DFT results

triclinic Pd₁₃B₂ in P-1, Pt_{Pd} defect (site 6 of 7), 1 of 26 replaced
functional: GGA-PBEsol
density of states within about 0.4 eV of the Fermi level: 1.030 states/eV per atom

CuC₄N₂H₄Cl₂, Hg_{Cu} defect in a sheet, 1 of 4 replaced
functional: SCAN+rVV10
ionization energy: 6.0 eV

L10 CoPt in P4/mmm, Mn_{Pt} defect, 1 of 16 replaced
functional: r²SCAN
substitution energy: 0.0 eV

ZrSnSSe3 in Pmn21, sheet, 2 layers
functional: r²SCAN+D3(BJ)
remark: doubtful: the gap is so narrow that the bands may be crossed or inverted
calculated smallest direct gap: 0.702 eV

tetragonal Ca₄RhPd₃ in P4/mmm, neutral V_{Ca} defect, 32-atom host supercell
functional: HSE
density of states within about 0.4 eV of the Fermi level: 0.329 states/eV per atom

SnGeSe4 in P1
functional: GGA-PBEsol
energy of formation: -0.2 eV/atom

Cs2ThI6 in P-3m1
functional: HSE
lattice constant a: 8.622 Å
lattice constant c: 7.155 Å

monoclinic Sc₃SbSe₂ (010) surface in C2/c, slab thickness = 11.7 Å
functional: r²SCAN+SOC
work function: 3.7 eV

hexagonal Y₃FeAl₃Sn₂ in P-62m, neutral V_{Al} defect, 27-atom host supercell
functional: GGA-PBEsol
density of states within about 0.4 eV of the Fermi level: 0.584 states/eV per atom

tetragonal WPt₆Ni in P4/mmm, neutral V_{W} defect, 32-atom host supercell
functional: r²SCAN+rVV10
density of states within about 0.4 eV of the Fermi level: 0.872 states/eV per atom
spin polarisation near the Fermi level: -22.70 %
net spin moment of the cell: 6.853 μB
largest spin moment on one atom: 1.152 μB

trigonal Ge₃Si₂C (11-20) surface in P3m1, slab thickness = 3.7 Å
functional: r²SCAN
ionization energy: 5.0 eV

MoMn2B4 in Immm
functional: BEEF-vdW
density of states within about 0.2 eV of the Fermi level: 0.330 states/eV per atom
spin polarisation near the Fermi level: -39.74 %
largest spin moment on one atom: 1.798 μB